First-principles data

According to DFT (PBEsol), a (001) slab of InHBr (space group C2/m, No. 12) (film thickness 13.4 Å) has an ionization potential (IP) of 5.19 eV.
According to hybrid DFT (HSE06), a (100) slab of cesium uranate (space group I4/mmm, No. 139) (film thickness 6.6 Å) has an ionization potential (IP) of 3.91 eV.
According to sX-LDA, a (110) slab of Bi2AlIn (space group I-42d, No. 122) (film thickness 9.3 Å) has an ionization potential (IP) of 4.49 eV.
At the DFT (PBEsol) level, a (100) slab of TiCs2Br5I (space group I4mm, No. 107) (film thickness 11.5 Å) shows an ionization potential (IP) of 6.02 eV.
At the hybrid DFT (HSE06) level, the (101) surface of U2N2Te (space group I4/mmm) (7.3 Å film) shows an ionization potential (IP) of 3.13 eV.
According to r2SCAN+D3(BJ), a (100) slab of LaBaNO (space group Pca2_1, No. 29) (film thickness 11.1 Å) has an ionization potential (IP) of 2.04 eV.
According to HSE12s, a (001) slab of Sn2GeSi (space group P2_1/m, No. 11) (14.0-Å-thick slab passivated with hydrogen) has an ionization potential (IP) of 4.78 eV.
At the HSE06+D3 level, a two-dimensional crystal of Pt2SnTiSe8 (space group Cm, No. 8) (1 monolayer) shows an ionization potential (IP) of 5.81 eV.
At the DFT (LDA) level, a (100) slab of GaIn2PSb2 (space group I-4m2, No. 119) (film thickness 4.4 Å) shows an ionization potential (IP) of 4.80 eV.
At the HSEsol level, a (100) film of Tl2HSBr (about 12 Å thick (on the ordered crystal's own axes), with In for the outermost Tl) shows an ionization potential (IP) of 5.20 eV.
According to sX-LDA, a (010) slab of Sc2SbBi (space group Pbcm, No. 57) (film thickness 3.6 Å) (remark: doubtful: this k-mesh is coarse for a metal) has an ionization potential (IP) of 5.26 eV.
At the DFT (PBEsol) level, a (100) slab of AgNaN2O4 (space group Fdd2, No. 43) (film thickness 9.6 Å) shows an ionization potential (IP) of 5.65 eV.
At the WC level, In_Ga in a sheet of GaBNP (1 out of 8) shows an ionization potential (IP) of 5.41 eV.
According to HISS+SOC, the (101) surface of Ba3Lu2O6 (space group I4/mmm) (12.6 Å film) has an ionization potential (IP) of 5.42 eV.
At the DFT (r2SCAN) level, a (11-20) slab of RuKTeO6 (space group P312, No. 149) (film thickness 10.4 Å) (remark: not the ground state) shows an ionization potential (IP) of 6.24 eV.
According to HISS, a sheet of TeAsCl (space group P63mc) (1 layer) (remark: doubtful) has an ionization potential (IP) of 7.92 eV.
At the DFT (PBEsol) level, a (11-20) slab of ZnK4Sb2 (space group R-3m, No. 166) (film thickness 14.8 Å) shows an ionization potential (IP) of 3.08 eV.
At the r2SCAN+D3(BJ) level, a two-dimensional crystal of PtSe2Br2 (space group C2/m, No. 12) (number of layers: 3) shows an ionization potential (IP) of 6.27 eV.
At the hybrid DFT (HSE06) level, a (010) slab of ZnCu2SiO4 (space group C2/m, No. 12) (film thickness 5.6 Å) shows an ionization potential (IP) of 5.96 eV.
According to DFT (r2SCAN), a (11-20) slab of LuFrSe2 (space group R-3m, No. 166) (film thickness 8.2 Å) has an ionization potential (IP) of 4.31 eV.
At the DFT (LDA) level, a (11-20) slab of CdMgTe2 (space group R3m, No. 160) (film thickness 4.6 Å) shows an ionization potential (IP) of 5.83 eV.
According to HISS, a (100) slab of Co2Ge3O8 (space group C2/m, No. 12) (film thickness 4.8 Å) has an ionization potential (IP) of 6.85 eV.
At the DFT (PBEsol) level, the (110) surface of ThTlTe2Br (space group P21/m) (8.0 Å film) shows an ionization potential (IP) of 5.60 eV.
At the BEEF-vdW level, a (100) slab of Zn2Cd3SeTe4 (space group I-4m2, No. 119) (film thickness 6.6 Å) shows an ionization potential (IP) of 5.41 eV.